Calculated properties

RhAuZn (space group No. 194) by DFT (r2SCAN) → N(E_F) with SOC 0.17 per eV per atom
Pd12Sn3Si (space group P4/mmm) by DFT (r2SCAN) → N(E_F) with SOC 0.27 per eV per atom
Pt₅ZnTe (space group No. 123) by DFT (r2SCAN) → N(E_F) with SOC 0.22 per eV per atom
Pd₂PtAu (space group No. 123) by DFT (r2SCAN) → N(E_F) with SOC 1.31 per eV per atom
NbWIr₆ (space group No. 187) by DFT (r2SCAN) → N(E_F) with SOC 0.43 per eV per atom, E_coh (SOC) 7.06 eV/atom
Mo₂RhPt (space group No. 25) by DFT (r2SCAN) → N(E_F) with SOC 0.54 per eV per atom
SrLaIr₂Ga₂ (space group No. 164) by DFT (r2SCAN) → N(E_F) with SOC 0.63 per eV per atom
Pt₆Cu₅Ga (space group No. 71) by DFT (r2SCAN) → N(E_F) with SOC 0.44 per eV per atom
TiBiSb (space group No. 69) by DFT (r2SCAN) → N(E_F) with SOC 0.31 per eV per atom
TiTaAl (space group No. 194) by DFT (r2SCAN) → N(E_F) with SOC 0.33 per eV per atom, E_coh (SOC) 5.60 eV/atom
Cu₆SnGe (space group No. 25) by DFT (r2SCAN) → N(E_F) with SOC 0.25 per eV per atom
Sr₂Rh₄Ge₃Sb (space group No. 115) by DFT (r2SCAN) → N(E_F) with SOC 0.48 per eV per atom
Sc4Ru2GaSn (space group R-3m) by DFT (r2SCAN) → N(E_F) with SOC 0.46 per eV per atom
ScPt2In7 (space group I4/mmm) by DFT (r2SCAN) → N(E_F) with SOC 0.29 per eV per atom
MnSn₂S₄ (space group No. 74) by DFT (r2SCAN) → N(E_F) with SOC 0.35 per eV per atom
Y₆C₂TeSe₃ (space group No. 12) by DFT (r2SCAN) → N(E_F) with SOC 0.36 per eV per atom
Y7Ir3 (space group P63mc) by DFT (r2SCAN) → N(E_F) with SOC 0.60 per eV per atom, E_coh (SOC) 5.44 eV/atom
Cu2ZrTe2Se (space group C2/m) by DFT (r2SCAN) → N(E_F) with SOC 0.03 per eV per atom
Mg₃Pt₃In₂ (space group No. 193) by DFT (r2SCAN) → N(E_F) with SOC 0.37 per eV per atom
Mn2Ni3Ir3 (space group Pmmm) by DFT (r2SCAN) → N(E_F) with SOC 0.86 per eV per atom, E_coh (SOC) 5.10 eV/atom
Sc5Zr5Sn6 (space group Amm2) by DFT (r2SCAN) → N(E_F) with SOC 0.46 per eV per atom
Ge₅As₂Te₈ (space group No. 12) by r2SCAN+rVV10 → N(E_F) with SOC 0.26 per eV per atom
K₂Cu₂MnTe₄ (space group No. 12) by r2SCAN+rVV10 → N(E_F) with SOC 0.49 per eV per atom
NiIrCu14 (space group Amm2) by DFT (r2SCAN) → N(E_F) with SOC 0.47 per eV per atom, E_coh (SOC) 4.06 eV/atom